DFT results

r2SCAN meta-GGA gives the (100) surface plane of RbSrSb (rubidium strontium antimonide) (P4/nmm) (11.2 Å thick) an ionisation energy of 3.1 eV. r²SCAN+SOC predicts that the (100) surface plane of YInGaN3 (yttrium indium gallium nitride) (P21) (10.6 Å thick) has an ionisation energy of 5.9 eV.